Computed values

1. AgZn2InO4 (I-42m), -3% uniaxial strain along [110], other dimensions held: GGA-PBEsol lowest optical phonon at the zone centre (negative if imaginary) 20.66 cm⁻¹